Crystal, Symmetry, Theory, Formation energy [eV per atom], experimental value
O12Rb2Sr2W3, C2, r2SCAN, -2.6, -
Bi2O2S, I4/mmm, r2SCAN+rVV10, -1.1, -
CsSn(OH)3, R3, r2SCAN+rVV10, -1.3, -
FePdH2, P-4m2, r2SCAN, 0.1, -
KGeBrF2, P21, r2SCAN+rVV10, -2.1, -
Be2AlAsSe2, Imm2, r2SCAN+rVV10, -0.8, -
ClTl, Cmmm, r2SCAN+rVV10, -1.2, "ClTl (CsCl type, Pm-3m): formation enthalpy = -204 kJ/mol"
CdCl2H6N2, C2/m, r2SCAN+D4, -0.7, "CdCl2H6N2 (Cmmm): formation enthalpy = -152 kcal/mol, or -0.5992 eV/atom (298 K)"
NaScTi2O6, P21/m, HSE06, -3.1, -
Pm2GeBr2, R-3m, optB86b-vdW, -1.5, -
Cd2KPd2, I4/mmm, r2SCAN, -0.2, -
antifluorite Mg2Sn, Fm-3m, r2SCAN, -0.3, "formation enthalpy = -0.278 eV/atom (CaF2 type (C1), 298 K)"